Simulation summary

According to DFT (LDA), In2 Mg1 Se2 Te2 (space group #5) has a calculated minimum vertical band gap of 0.923 eV. According to B3PW91, Mo4 S6 Se1 Te1 (space group #1) has a calculated minimum vertical band gap of 2.367 eV. At the r2SCAN+D3(BJ) level, Br6 C18 (space group #43) (at a pressure of 4.5 GPa) shows a calculated minimum vertical band gap of 1.344 eV. According to PBEsol0, Cd2 Hg2 S3 Se1 (space group #6) ((010)-plane biaxial strain: -2.25%) has a calculated minimum vertical band gap of 1.536 eV.